cementite-type Ni3C; AM05 (remark: doubtful: it includes the strain energy of another functional's geometry); E − E(R-3c): 7.92 meV atom⁻¹